Relaxed structures from a DFT study of Mn on Al's site at the Al core of the 30° Shockley partial in AlAs (F-43m)

They can include metastable forms and reference structures, such as a clean host or a free molecule. Learned potentials proposed many of the starting structures, and made any amorphous part.

The defect in the dipole's cell (Al287As288Mn, charge -2, net moment 4 μB), relaxed in r2SCAN:
576
Lattice="21.4726 -19.6914 0.9582 20.3661 19.6914 -0.876 0 0 16.0645" pbc="T T T"
As 12.512 9.413 -0.374
Al 14.847 10.226 -0.254
Al 28.774 10.255 -0.305
As 17.218 6.138 -0.204
As 24.189 6.135 -0.166
Al 19.54 6.951 -0.168
Al 26.499 6.958 -0.218
As 19.517 9.411 -0.184
As 26.469 9.412 -0.225
Al 21.838 10.229 -0.176
As 14.873 12.691 -0.231
Al 17.206 13.51 -0.156
Al 24.162 13.514 -0.169
As 21.948 2.857 -0.085
Al 17.278 3.679 -0.138
Al 24.255 3.678 -0.104
As 21.843 12.688 -0.142
As 17.265 15.971 -0.075
As 24.194 15.971 -0.092
Al 15.187 0.399 0.027
Al 22.075 0.4 0.037
Al 19.6 16.805 -0.043
As 12.926 -0.441 0.062
Al 26.894 -2.871 0.238
Al 12.979 -2.897 0.26
As 29.336 -6.96 0.39
As 31.678 -3.609 0.386
Al 10.743 -6.252 0.467
Al 31.664 -6.091 0.483
As 10.737 -3.843 0.474
As 8.406 -7 0.605
Al 6.141 -2.872 0.735
Al 34.033 -2.821 0.815
As 6.215 -0.409 0.915
Al 3.959 0.426 0.966
As 41.235 -0.421 1.059
Al 38.942 0.412 1.105
As 34.188 -0.37 1.179
As 4.238 2.882 1.212
Al 6.608 3.665 1.293
As 6.655 6.137 1.381
Al 34.534 3.745 1.462
As 34.583 6.193 1.508
Al 9.003 6.925 1.549
As 32.224 3.022 1.629
Al 11.344 10.26 1.612
As 11.431 2.808 1.658
As 13.705 6.131 1.708
Al 29.951 7.021 1.669
As 29.938 9.461 1.685
Al 13.749 3.663 1.779
Al 27.72 3.687 1.845
As 20.711 6.134 1.848
As 27.661 6.147 1.784
Al 16.033 6.948 1.789
Al 23.027 6.951 1.842
As 16.022 9.412 1.765
As 22.996 9.407 1.829
Al 18.349 10.229 1.821
Al 25.311 10.227 1.792
As 25.304 12.679 1.824
As 18.463 2.861 1.892
As 25.418 2.859 1.911
Al 20.776 3.676 1.911
As 18.365 12.69 1.853
Al 20.69 13.513 1.873
Al 23.065 16.81 1.937
As 9.538 -0.6 2.026
As 30.062 -0.433 1.956
Al 11.718 0.37 2.033
Al 18.616 0.406 2.044
Al 25.545 0.402 2.04
As 20.74 15.972 1.955
As 16.324 -0.417 2.069
As 23.246 -0.424 2.059
As 18.745 -16.817 2.194
Al 21.065 -15.988 2.165
As 21.139 -13.526 2.245
As 21.077 -3.693 2.183
Al 16.431 -2.873 2.196
Al 23.391 -2.878 2.192
Al 16.524 -12.69 2.301
Al 23.465 -12.709 2.258
As 16.53 -10.236 2.328
As 23.488 -10.247 2.284
Al 18.842 -9.421 2.284
Al 25.817 -9.436 2.332
As 18.821 -6.965 2.266
As 25.808 -6.974 2.302
Al 14.181 -6.158 2.336
Al 21.135 -6.15 2.252
As 14.137 -3.705 2.275
As 28.091 -3.695 2.284
Al 30.413 -2.835 2.323
Al 32.199 0.669 2.291
Al 28.136 -6.154 2.374
As 30.495 -10.283 2.47
Al 11.899 -9.451 2.454
As 11.889 -7.014 2.476
As 32.836 -6.95 2.52
Al 9.565 -2.965 2.46
Al 7.249 -6.19 2.63
Al 35.18 -6.16 2.723
As 7.255 -3.752 2.703
As 35.233 -3.697 2.803
Al 37.589 -2.887 2.901
Al 7.522 0.384 2.907
As 2.82 -0.417 2.964
Al 0.536 0.419 3.015
As 37.804 -0.431 3.099
Al 35.506 0.375 3.172
As 7.806 2.83 3.302
As 35.658 2.854 3.429
Al 33.432 7.001 3.536
Al 10.182 3.583 3.602
As 10.179 6.076 3.587
As 12.512 9.415 3.643
Al 31.143 3.826 3.679
As 31.103 6.259 3.669
Al 12.507 6.935 3.692
Al 28.781 10.253 3.711
As 14.953 2.854 3.823
As 28.889 2.86 3.843
As 17.215 6.134 3.812
Al 19.538 6.95 3.848
Al 26.504 6.962 3.797
As 19.517 9.41 3.831
As 26.473 9.417 3.791
Al 14.846 10.231 3.761
Al 21.838 10.231 3.84
As 14.869 12.699 3.785
Al 24.166 13.517 3.846
As 21.951 2.858 3.931
Al 17.274 3.674 3.88
Al 24.258 3.679 3.912
As 24.193 6.137 3.851
As 21.846 12.69 3.872
Al 17.203 13.511 3.863
As 24.207 15.975 3.922
Al 28.997 0.384 4.007
As 17.259 15.972 3.951
Al 19.594 16.805 3.976
As 12.835 -0.435 4.105
As 19.795 -0.417 4.06
As 26.695 -0.422 4.074
Al 15.127 0.399 4.053
Al 22.093 0.402 4.056
As 22.215 -16.81 4.165
Al 17.594 -15.994 4.219
Al 24.553 -15.987 4.181
As 17.604 -3.693 4.207
As 24.575 -3.698 4.221
Al 19.907 -2.873 4.181
As 17.667 -13.529 4.294
As 24.626 -13.523 4.267
Al 19.983 -12.706 4.26
Al 26.966 -12.718 4.337
As 20.001 -10.244 4.289
Al 15.373 -9.421 4.347
Al 22.322 -9.427 4.289
As 15.351 -6.97 4.334
As 22.306 -6.968 4.268
Al 24.63 -6.156 4.296
Al 17.657 -6.148 4.274
Al 12.962 -2.888 4.278
Al 26.896 -2.871 4.261
As 13.068 -10.25 4.44
As 26.995 -10.247 4.352
As 29.343 -6.951 4.404
As 31.702 -3.591 4.395
Al 29.332 -9.431 4.455
Al 10.717 -6.181 4.485
Al 31.673 -6.082 4.494
As 10.682 -3.737 4.491
As 8.404 -6.994 4.621
Al 6.164 -2.883 4.747
Al 34.083 -2.855 4.819
As 6.314 -0.42 4.896
Al 32.283 0.666 4.888
Al 4.028 0.418 4.963
As 41.214 -0.421 5.089
Al 38.922 0.414 5.144
As 34.426 -0.444 5.222
As 4.251 2.878 5.222
Al 6.615 3.668 5.299
As 6.659 6.14 5.391
Al 34.57 3.757 5.464
As 34.596 6.202 5.523
Al 9.005 6.926 5.564
Al 11.344 10.263 5.627
As 11.412 2.802 5.677
As 32.284 2.996 5.658
As 13.7 6.123 5.725
Al 29.955 7.016 5.7
As 29.94 9.457 5.707
Al 13.74 3.653 5.799
Al 27.723 3.687 5.838
As 27.663 6.147 5.798
Al 16.03 6.944 5.804
As 16.021 9.407 5.778
As 22.994 9.408 5.844
Al 18.349 10.226 5.836
Al 25.31 10.227 5.808
As 25.301 12.678 5.842
As 18.465 2.862 5.907
As 25.422 2.859 5.926
Al 20.777 3.678 5.926
As 20.71 6.136 5.863
Al 23.026 6.952 5.856
As 18.368 12.686 5.866
Al 20.692 13.512 5.887
Al 23.069 16.811 5.948
As 30.294 -0.358 6.007
Al 18.621 0.407 6.046
As 20.745 15.971 5.966
As 16.332 -0.419 6.059
As 23.256 -0.421 6.084
Al 11.642 0.368 6.102
Al 25.558 0.403 6.072
As 18.741 -16.814 6.213
Al 21.063 -15.985 6.182
As 21.081 -3.69 6.202
Al 16.431 -2.875 6.205
Al 23.396 -2.876 6.212
As 21.139 -13.523 6.261
Al 16.535 -12.683 6.317
Al 23.466 -12.702 6.274
As 16.535 -10.23 6.347
As 23.493 -10.239 6.3
Al 18.847 -9.417 6.301
Al 25.823 -9.426 6.349
As 18.824 -6.961 6.285
As 25.821 -6.961 6.318
Al 14.183 -6.161 6.345
Al 21.138 -6.147 6.27
As 14.138 -3.709 6.279
As 28.126 -3.668 6.296
Al 30.454 -2.794 6.335
Al 28.152 -6.134 6.388
As 30.496 -10.281 6.485
Al 11.899 -9.453 6.457
As 11.889 -7.016 6.46
As 32.835 -6.945 6.537
Al 9.559 -2.972 6.564
Al 7.246 -6.191 6.65
Al 35.18 -6.163 6.749
As 7.247 -3.754 6.734
As 35.23 -3.701 6.842
Al 37.582 -2.88 6.927
As 9.585 -0.591 6.905
As 2.847 -0.414 6.95
Al 0.565 0.421 7.009
Al 7.419 0.403 6.972
As 37.777 -0.42 7.152
Al 35.489 0.446 7.248
As 7.784 2.843 7.321
As 35.667 2.9 7.461
Al 10.172 3.579 7.625
As 10.174 6.073 7.604
Al 33.434 7 7.552
Al 31.136 3.749 7.681
As 31.121 6.201 7.681
Al 12.503 6.933 7.708
As 12.511 9.414 7.657
Al 28.773 10.255 7.724
As 14.961 2.854 7.838
As 17.216 6.139 7.828
Al 26.5 6.956 7.811
As 19.515 9.412 7.848
As 26.469 9.411 7.805
Al 14.848 10.222 7.776
As 14.877 12.685 7.798
As 21.95 2.858 7.946
As 28.866 2.886 7.859
Al 17.276 3.68 7.894
Al 24.258 3.68 7.925
As 24.189 6.136 7.865
Al 19.539 6.953 7.864
Al 21.837 10.231 7.856
As 21.842 12.689 7.89
Al 17.209 13.506 7.876
Al 24.16 13.515 7.863
As 24.192 15.972 7.94
Al 29.09 0.443 7.993
As 17.272 15.966 7.96
Al 19.607 16.804 7.99
As 12.923 -0.441 8.093
As 19.779 -0.416 8.076
As 26.777 -0.408 8.077
Al 15.184 0.399 8.059
Al 22.08 0.402 8.07
As 22.222 -16.808 8.176
Al 17.612 -15.982 8.243
Al 24.56 -15.986 8.192
As 17.596 -3.691 8.223
As 24.593 -3.687 8.236
Al 19.902 -2.871 8.196
As 17.674 -13.519 8.313
As 24.629 -13.522 8.279
Al 19.989 -12.7 8.278
As 20.007 -10.239 8.305
Al 22.328 -9.422 8.306
As 22.315 -6.962 8.284
Al 17.653 -6.146 8.29
Al 24.639 -6.147 8.311
Al 12.978 -2.897 8.291
Al 26.919 -2.862 8.273
Al 26.969 -12.721 8.351
As 26.997 -10.249 8.367
Al 15.368 -9.421 8.364
As 15.344 -6.968 8.351
As 29.342 -6.95 8.422
As 31.69 -3.592 8.422
As 13.058 -10.244 8.456
Al 29.331 -9.431 8.47
Al 10.742 -6.252 8.498
Al 31.67 -6.082 8.515
As 10.736 -3.843 8.505
As 8.405 -6.999 8.635
Al 6.139 -2.87 8.767
Al 34.055 -2.839 8.845
As 6.214 -0.408 8.948
Al 3.958 0.427 8.999
As 41.269 -0.425 9.092
Al 38.987 0.416 9.139
As 34.268 -0.39 9.204
As 4.237 2.883 9.243
Al 6.607 3.665 9.324
As 6.655 6.137 9.412
Al 34.566 3.761 9.508
As 34.593 6.205 9.544
Al 9.002 6.925 9.581
Al 11.344 10.26 9.643
As 11.43 2.808 9.69
As 32.258 3.025 9.702
As 13.704 6.131 9.739
Al 29.953 7.019 9.692
As 29.939 9.46 9.711
Al 13.748 3.663 9.811
As 27.662 6.149 9.813
Al 16.033 6.948 9.822
As 16.021 9.411 9.799
Al 25.31 10.228 9.822
As 18.461 2.862 9.922
As 25.419 2.86 9.938
Al 20.775 3.678 9.94
Al 27.719 3.69 9.879
As 20.709 6.136 9.879
Al 23.025 6.952 9.872
As 22.995 9.409 9.86
Al 18.349 10.228 9.854
As 18.365 12.689 9.888
As 25.303 12.68 9.855
Al 20.69 13.512 9.908
As 20.74 15.972 9.991
Al 23.065 16.809 9.972
As 9.536 -0.6 10.058
As 16.322 -0.416 10.099
As 23.266 -0.419 10.082
As 30.172 -0.394 10.079
Al 11.716 0.37 10.065
Al 18.613 0.407 10.072
Al 25.572 0.404 10.061
As 18.759 -16.812 10.23
Al 21.076 -15.984 10.199
As 21.083 -3.689 10.213
Al 16.43 -2.872 10.227
Al 23.399 -2.874 10.222
As 21.145 -13.522 10.277
Al 16.534 -12.683 10.336
Al 23.47 -12.704 10.29
As 23.493 -10.241 10.316
Al 18.847 -9.417 10.316
As 18.825 -6.961 10.297
As 25.817 -6.965 10.335
Al 21.14 -6.146 10.283
As 14.137 -3.704 10.306
As 28.115 -3.678 10.32
Al 32.353 0.674 10.339
As 16.534 -10.23 10.361
Al 25.823 -9.429 10.364
Al 14.181 -6.157 10.367
Al 28.146 -6.142 10.408
Al 30.446 -2.83 10.383
As 30.494 -10.283 10.501
Al 11.899 -9.45 10.485
As 11.888 -7.013 10.507
Al 9.564 -2.964 10.492
As 32.835 -6.95 10.553
Al 7.247 -6.188 10.661
As 7.255 -3.75 10.735
Al 35.183 -6.174 10.753
As 35.242 -3.717 10.832
Al 37.594 -2.891 10.933
Al 7.521 0.384 10.94
As 2.826 -0.417 11.001
As 37.848 -0.437 11.121
Al 0.544 0.419 11.056
Al 35.567 0.387 11.186
As 7.804 2.83 11.334
As 35.677 2.861 11.472
Al 10.182 3.582 11.634
As 10.178 6.075 11.618
Al 33.433 7.007 11.572
Al 31.124 3.843 11.724
As 31.099 6.272 11.695
Al 12.507 6.934 11.724
As 12.512 9.414 11.674
Al 28.781 10.255 11.738
As 17.215 6.135 11.845
Al 26.501 6.965 11.825
As 26.472 9.419 11.82
Al 14.846 10.23 11.796
As 14.867 12.697 11.822
As 14.953 2.854 11.855
As 28.873 2.873 11.882
Al 17.274 3.674 11.912
Al 24.253 3.68 11.938
As 24.192 6.138 11.879
Al 19.538 6.95 11.881
As 19.517 9.41 11.864
Al 21.838 10.23 11.872
As 21.846 12.689 11.905
Al 17.201 13.51 11.897
Al 24.166 13.516 11.879
As 21.947 2.859 11.958
As 17.256 15.971 11.988
As 24.208 15.974 11.956
Al 19.592 16.804 12.012
As 12.835 -0.434 12.137
As 19.793 -0.417 12.084
As 26.697 -0.421 12.102
Al 15.126 0.399 12.085
Al 22.09 0.403 12.074
Al 28.995 0.402 12.089
As 22.217 -16.81 12.201
Al 24.555 -15.987 12.215
As 17.604 -3.692 12.237
Al 19.907 -2.872 12.21
Al 17.609 -15.988 12.255
As 17.674 -13.524 12.328
As 24.626 -13.523 12.3
Al 19.988 -12.703 12.294
As 20.004 -10.242 12.321
Al 22.324 -9.426 12.321
As 22.308 -6.966 12.299
Al 24.631 -6.155 12.328
Al 17.658 -6.147 12.305
As 24.578 -3.696 12.252
Al 12.962 -2.887 12.31
Al 26.9 -2.871 12.296
Al 26.965 -12.719 12.369
As 26.994 -10.25 12.384
Al 15.373 -9.419 12.379
As 15.352 -6.968 12.366
As 29.339 -6.957 12.439
As 31.697 -3.605 12.45
As 13.068 -10.245 12.472
Al 29.33 -9.435 12.487
Al 10.717 -6.181 12.516
Al 31.668 -6.091 12.533
As 10.682 -3.736 12.523
As 8.404 -6.993 12.651
Al 6.165 -2.884 12.78
Al 34.083 -2.874 12.839
As 6.315 -0.421 12.931
Al 4.029 0.417 13.001
As 34.422 -0.468 13.144
As 41.212 -0.422 13.128
Mn 32.255 0.632 13.104
Al 38.918 0.41 13.186
As 4.251 2.877 13.256
Al 6.615 3.667 13.332
As 6.658 6.138 13.424
Al 34.545 3.763 13.494
As 34.598 6.208 13.555
Al 9.005 6.924 13.596
As 11.412 2.802 13.709
As 32.257 3.03 13.681
Al 29.949 7.027 13.728
As 29.937 9.466 13.736
Al 11.344 10.258 13.66
Al 13.741 3.653 13.831
As 13.7 6.123 13.757
As 27.656 6.156 13.829
Al 16.03 6.944 13.838
As 16.02 9.408 13.813
Al 25.311 10.226 13.84
As 18.465 2.862 13.938
Al 27.704 3.698 13.875
As 20.711 6.134 13.895
Al 23.027 6.951 13.888
As 22.996 9.407 13.877
Al 18.349 10.226 13.869
As 18.367 12.686 13.9
As 25.303 12.677 13.875
Al 20.692 13.511 13.921
As 25.407 2.86 13.953
Al 20.778 3.677 13.957
As 20.744 15.97 14
Al 23.068 16.81 13.982
As 16.334 -0.419 14.09
As 23.232 -0.425 14.104
As 30.208 -0.396 14.09
Al 11.643 0.368 14.135
Al 18.622 0.406 14.075
Al 25.525 0.403 14.087
Al 21.064 -15.988 14.219
As 21.076 -3.693 14.232
Al 16.431 -2.874 14.237
Al 23.39 -2.879 14.24
As 18.743 -16.818 14.251
As 21.138 -13.526 14.295
Al 16.535 -12.679 14.35
Al 23.463 -12.707 14.308
As 23.488 -10.245 14.333
Al 18.846 -9.417 14.333
As 18.822 -6.961 14.316
Al 21.136 -6.149 14.301
As 14.138 -3.708 14.311
As 28.101 -3.696 14.333
As 16.535 -10.227 14.379
Al 25.817 -9.436 14.381
As 25.809 -6.974 14.351
Al 14.183 -6.16 14.377
Al 28.137 -6.154 14.423
Al 30.417 -2.811 14.381
As 30.494 -10.285 14.518
Al 11.898 -9.45 14.489
As 11.889 -7.014 14.492
As 32.832 -6.954 14.572
Al 9.56 -2.973 14.596
Al 7.247 -6.193 14.682
Al 35.173 -6.161 14.784
As 7.248 -3.755 14.766
As 35.216 -3.698 14.881
As 9.587 -0.591 14.939
Al 37.566 -2.878 14.958
As 2.842 -0.415 14.987
Al 0.557 0.418 15.049
Al 7.421 0.403 15.006
As 37.722 -0.415 15.175
Al 35.408 0.435 15.251
As 7.785 2.843 15.354
As 35.645 2.889 15.483
As 10.175 6.073 15.637
Al 33.426 6.998 15.582
Al 10.173 3.579 15.657
Al 31.106 3.774 15.691
As 31.104 6.222 15.713
Al 12.504 6.932 15.741
As 14.962 2.854 15.87
As 28.843 2.881 15.883
Al 28.972 0.424 15.997
As 19.775 -0.417 16.109
As 26.684 -0.421 16.103
As 22.221 -16.811 16.213
Al 24.559 -15.989 16.227
Al 19.9 -2.873 16.228
Al 17.592 -15.99 16.272
As 17.666 -13.527 16.345
As 24.627 -13.525 16.312
Al 19.982 -12.706 16.311
As 20.002 -10.245 16.338
Al 22.321 -9.429 16.338
As 22.306 -6.969 16.316
Al 24.628 -6.157 16.344
Al 17.651 -6.147 16.323
As 17.595 -3.692 16.255
As 24.573 -3.699 16.268
Al 26.967 -12.725 16.384
As 26.993 -10.255 16.4
Al 15.365 -9.422 16.396
As 15.343 -6.969 16.384
As 13.056 -10.245 16.488
Al 29.328 -9.437 16.503
